{"formula": "near-interface Mg_In in an a-HfO2/a-In3GaZn2O8 stack", "case": "within a-In3GaZn2O8, 1.1 Å beyond interface 2, first shell of 6 O", "xc": "r²SCAN", "remark": "one site in one model; shallow levels aren't counted", "q(EF = E_VBM), a-In3GaZn2O8 [e]": 1, "equilibrium charge state at EF = EC in a-In3GaZn2O8 [e]": -1}